Calculations on TiZrB2 [P2_1/c] (lattice parameters set to TiVB2 values) with r²SCAN yield a mean NN distance of 1.995 Å and a Zr-site bond length averaged over the 7 nearest neighbours of 2.345 Å. Calculations on ilmenite-type ZnSnO3 [R-3] (+1.5% shear strain between [11-20] and [0001]) with r²SCAN yield a mean NN distance of 2.032 Å, a shortest center-to-vertex distance in the O coordination polyhedron of 2.025 Å and a longest O bond length in the first coordination shell of 2.321 Å. With PBEsol, we obtain for NiRu7 [P2/m] (lattice parameters set to Fe7Ni values) a mean NN distance of 2.333 Å and a Ru-site bond length averaged over the 8 nearest neighbours of 2.438 Å. With r²SCAN, we obtain for PdB [I4_1/amd] (lattice parameters set to CoB values) a mean NN distance of 1.879 Å and a Pd-site bond length averaged over the 7 nearest neighbours of 2.132 Å. With HSE06, we obtain for chalcopyrite ZnSiAs2 [I-42d] (+3.6% [001] uniaxial strain, lateral dimensions fixed) a mean NN distance of 2.416 Å, a shortest center-to-vertex distance in the Zn coordination polyhedron of 2.492 Å and a longest Zn bond length in the first coordination shell of 2.492 Å. With PBEsol, we obtain for CdNbO3 [R-3m] (on the lattice of CuNbO3) (remark: doubtful: a control may not isolate what it is meant to, or may not be quite as described) a mean NN distance of 2.018 Å and a Cd-site bond length averaged over the 3 nearest neighbours of 2.448 Å. With HSE06, we obtain for Ga5P3As2 [C2] (strained +2.25% in shear between [010] and [001]) a mean NN distance of 2.380 Å, a shortest center-to-vertex distance in the As coordination polyhedron of 2.440 Å and a longest As bond length in the first coordination shell of 2.464 Å. With HSE06, we obtain for Al3BAs3Sb [Amm2] (-3% [001] uniaxial strain, lateral dimensions fixed) a mean NN distance of 2.279 Å, a shortest center-to-vertex distance in the Sb coordination polyhedron of 2.339 Å and a longest Sb bond length in the first coordination shell of 2.617 Å. Calculations on Zn4Cu3 [I4/mmm] (+3% uniaxial strain along [110], other dimensions held) with r²SCAN yield a mean NN distance of 2.514 Å, a shortest center-to-vertex distance in the Cu coordination polyhedron of 2.499 Å and a longest Cu bond length in the first coordination shell of 3.021 Å. Calculations on AlKTe2 [P4_2/m] ((001)-plane biaxial strain: +3%, cell clamped out of plane) with HSE06 yield a mean NN distance of 2.853 Å, a shortest center-to-vertex distance in the K coordination polyhedron of 3.538 Å and a longest K bond length in the first coordination shell of 4.374 Å. With r²SCAN, we obtain for TaYO4 [P2/c] (lattice parameters set to TiTaO4 values) a mean NN distance of 1.921 Å and an Y-site bond length averaged over the 6 nearest neighbours of 2.238 Å. With PBEsol, we obtain for Cu3Pt2Co [Pmmm] ((001)-plane biaxial strain: +1.5%, cell clamped out of plane) a mean NN distance of 2.572 Å, a shortest center-to-vertex distance in the Cu coordination polyhedron of 2.507 Å and a longest Cu bond length in the first coordination shell of 2.716 Å. Calculations on Pt10Mg2As3P [C2] (lattice parameters set to Mg2Ni10As3P values) with PBEsol yield a mean NN distance of 2.220 Å and an average first-shell bond length around the Pt site of 2.503 Å. Calculations on Al2Cu3Co3 [Amm2] ((001)-plane biaxial strain: +1.5%, cell clamped out of plane) with PBEsol yield a mean NN distance of 2.508 Å, a shortest center-to-vertex distance in the Al coordination polyhedron of 2.512 Å and a longest Al bond length in the first coordination shell of 2.595 Å. With r²SCAN, we obtain for Li8Ni [I4/mmm] (remark: doubtful) a mean NN distance of 2.712 Å, an a-axis length of 8.759 Å and a c lattice constant of 3.980 Å. With PBEsol, we obtain for CdMnOS [Pmmn] (spins up-up-down-down) a mean NN distance of 2.293 Å. With r²SCAN, we obtain for Co3Ru7Mo2 [Pm] (strained +4.5% in shear between [100] and [010]) a mean NN distance of 2.576 Å, a shortest center-to-vertex distance in the Mo coordination polyhedron of 2.584 Å and a longest Mo bond length in the first coordination shell of 2.736 Å. Calculations on Ga2InSe4 [Pm] (lattice parameters set to InGa2S4 values) with r2SCAN+D3(BJ) yield a mean NN distance of 2.519 Å and an average first-shell bond length around the Se site of 2.612 Å. Calculations on CrTa2 [I4/mmm] (+1% [110] uniaxial strain, lateral dimensions fixed) with r²SCAN yield a mean NN distance of 2.671 Å, a shortest center-to-vertex distance in the Ta coordination polyhedron of 2.671 Å and a longest Ta bond length in the first coordination shell of 3.362 Å. Calculations on In2TaNbO8 [P2] (+2.4% biaxial strain in the (010) plane, other dimensions held) with PBEsol yield a mean NN distance of 1.984 Å, a shortest center-to-vertex distance in the Ta coordination polyhedron of 1.920 Å and a longest Ta bond length in the first coordination shell of 2.132 Å. With r²SCAN, we obtain for ZrCaO3 [Cmcm] (lattice parameters set to SrZrO3 values) a mean NN distance of 2.194 Å and an average first-shell bond length around the Ca site of 2.715 Å. With PBEsol, we obtain for AlCoU [P-62m] ((0001)-plane biaxial strain: +2.25%, cell clamped out of plane) a mean NN distance of 2.626 Å, a shortest center-to-vertex distance in the Al coordination polyhedron of 2.525 Å and a longest Al bond length in the first coordination shell of 3.137 Å. Calculations on Li5PSe [P4/mmm] (lattice parameters set to Li5PS values) with HSE06 yield a mean NN distance of 2.498 Å and a Se-site bond length averaged over the 8 nearest neighbours of 2.477 Å. Calculations on YScN2 [C2/m] (-4.5% uniaxial strain along [010], other dimensions held) with r²SCAN yield a mean NN distance of 2.273 Å, a shortest center-to-vertex distance in the Y coordination polyhedron of 2.298 Å and a longest Y bond length in the first coordination shell of 2.419 Å. With PBEsol, we obtain for Ti4CrPt3 [P4/mmm] (on the lattice of Ti4CrNi3) a mean NN distance of 2.561 Å and a Pt-site bond length averaged over the 8 nearest neighbours of 2.609 Å. With r2SCAN+rVV10, we obtain for C [R-3m] (+3.6% shear strain between [1-100] and [11-20]) a mean NN distance of 1.402 Å, a shortest center-to-vertex distance in the C coordination polyhedron of 1.402 Å and a longest C bond length in the first coordination shell of 1.434 Å. With r²SCAN, we obtain for Be2Mg3Se2Te3 [R3m] (on the lattice of Be2Cd3Se2Te3) a mean NN distance of 2.548 Å and a Mg-site bond length averaged over the 4 nearest neighbours of 2.690 Å. Calculations on MnRb3O4 [I-42m] (lattice parameters set to K3MnO4 values) with HSE06 yield a mean NN distance of 2.067 Å and a Rb-site bond length averaged over the 4 nearest neighbours of 2.715 Å. Calculations on Al3Zn3Ta2 [Pmmm] (lattice parameters set to Hf2Zn3Al3 values) with r²SCAN yield a mean NN distance of 2.827 Å and a Ta-site bond length averaged over the 12 nearest neighbours of 2.841 Å. With PBEsol, we obtain for Ni3CoPd2Pt2Mn4 [I4mm] (lattice parameters set to Mn4Fe2Pd2CoNi3 values) a mean NN distance of 2.472 Å and a Pt-site bond length averaged over the 13 nearest neighbours of 2.726 Å. Calculations on Co2Rh2NiAg [Amm2] (on the lattice of Co2Cu2NiAg) with PBEsol yield a mean NN distance of 2.468 Å and a Rh-site bond length averaged over the 12 nearest neighbours of 2.555 Å. With PBEsol, we obtain for GaInNd2 [P4/mmm] (lattice parameters set to La2InGa values) a mean NN distance of 3.252 Å and a Nd-site bond length averaged over the 14 nearest neighbours of 3.513 Å.